Computed values

the cubic NaBr(100)/cubic CsF(100) interface, fit 2 was studied in r2SCAN+rVV10, where its interfacial work of separation equals 0.208 J m-2, its shortest film–substrate distance equals 2.20 Å and its potential step due to the interface dipole equals 0.705 eV.

Within r2SCAN+rVV10, the ferroelectric orthorhombic ZrO2(100)/PbFCl-type BaHBr(001) interface is found to have an interfacial work of separation of 0.325 J m-2, a shortest film–substrate distance of 2.86 Å and a potential step due to the interface dipole of 0.223 eV.

Within r2SCAN+rVV10, TiN(001)/NbN(001) is found to have an interfacial work of separation of 1.29 J m-2, a work of adhesion W_ad (at most 2γ_metal) of 1.29 J m-2, a θ_c of 106 deg and an interface distance d_int of 2.28 Å.

Within r2SCAN+rVV10, the InSe(0001) [P63/mmc]/trigonal ZrS2(0001) interface is found to have an interfacial work of separation of 0.219 J m-2, a shortest film–substrate distance of 3.40 Å and a potential step due to the interface dipole of -0.0713 eV.